With r²SCAN, we obtain for BeAg₂SiSe₄ (I4̄) a rms displacement at 298 K (Ag, c) of 0.177 Å, a rms displacement at 298 K (Ag, perpendicular to c) of 0.164 Å, a rms displacement at 298 K (Be, c) of 0.116 Å, a rms displacement at 298 K (Be, perpendicular to c) of 0.115 Å, a rms displacement at 298 K (Si, c) of 0.096 Å and a rms displacement at 298 K (Si, perpendicular to c) of 0.096 Å.
Calculations on Bi4GeTe6S (P-3m1) with r2SCAN + spin-orbit coupling (remark: The undoped crystal's own electrons and holes change the coefficient by 10 μV/K or more up to 10¹⁹ per cm³ at 300 K, up to 10²⁰ at 600 K and up to 10²⁰ at 900 K, and the second set's often at heavier doping and lower temperature too. Those values, of which some even have their sign reversed, hang on the gap, and on giving electrons and holes the same relaxation time. r2SCAN can close a real gap. HSE06 gives these bands a gap of 0.06 eV) yield a undoped Seebeck coefficient (300 K) of -21 μV/K, a undoped Seebeck coefficient (600 K) of -13 μV/K and a undoped Seebeck coefficient (900 K) of -34 μV/K.